crystal, space group, system, functional, result
RaBa2AsAt3, Pmmm, -, DFT (r2SCAN), formation energy -1.67 eV/atom
BaSn2O2(OH)2, P2_1/m, element: Sn, r2SCAN+rVV10, range of the isomer shifts of ¹¹⁹Sn's sites 0.01 mm/s; quadrupole splitting of ¹¹⁹Sn 2.41 mm/s
RbFePdF6, Pnma, -, r2SCAN+U, formation energy -2.36 eV/atom
freboldite (cobalt monoselenide), -, "double counting: fixed, kelvin: 600", "PBEsol+DMFT at 600 K with a fixed double counting, paramagnetic", "paramagnet's gap by DMFT 0.0 eV; mass enhancement by DMFT 2.8; electronic heat capacity coefficient γ by DMFT, per formula unit 14.8 mJ/(mol K²); paramagnet's largest lasting local moment along one axis by DMFT 0.8 μB; largest instantaneous local moment along one axis by DMFT 1.59 μB"
LiIn2SbO6, Pmn2_1, -, DFT (r2SCAN), computed least direct gap 2.62 eV
LuBi(BO3)2, P2_1/m, -, DFT (r2SCAN), formation energy -2.58 eV/atom
Sr2SbBr, R-3m, -, r2SCAN+rVV10, net magnetic moment 0.00 μB/atom
CaGeF6, Imma, -, hybrid DFT (HSE06), computed band gap 6.87 eV
Fe2HfBr10, P-1, -, r2SCAN+rVV10, density 4.82 g/cm³; energy above competing phases 3 meV/atom; cohesive energy 3.43 eV/atom
MnPd2F6, P-31m, transition: Curie, r2SCAN+U fit to orders, Curie-Weiss temperature by the fit to orders -493 K; magnon bandwidth by the fit to orders 108 meV; spin-wave stiffness by the fit to orders 1674 meV Å²
NaAsSeS, Cc, -, rev-vdW-DF2, net magnetic moment 0.00 μB/atom
Ca2YF7, C2/c, -, DFT-PBEsol, net magnetic moment 0.00 μB/atom
BiGaTe2Se, P3m1, -, HSE06+D3, formation energy -0.30 eV/atom
KCo4O8, R3m, -, DFT (r2SCAN), density 3.85 g/cm³; energy above competing phases 62 meV/atom; cohesive energy 4.57 eV/atom; states at Fermi level 0.32 per eV per atom
AuInTe2, I-42d, -, r2SCAN+rVV10, bulk modulus 52 GPa
DyOsB2, Pnma, -, DFT-PBE, formation energy -0.57 eV/atom